Simulation summary

When TaVO4 (P2/c) is calculated with r2SCAN+U, the hole mass (at 14° from c) is 4.7 m_e, the hole mass (along b) is 10 m_e and the hole mass (at 14° from the normal to the bc plane) is 11 m_e.